Simulation summary

compound  space group  case  method  frequency ω at which the normalized cumulative κ_L of 100 nm grains reaches 50% [cm⁻¹]  frequency ω at which the normalized cumulative κ_L of 100 nm grains reaches 90% [cm⁻¹]
Y₂CaS₄  Pnma  T = 600 K  r²SCAN  66  160
AlIn₂As₃  I4̄m2  T = 600 K  r2SCAN+rVV10  55  131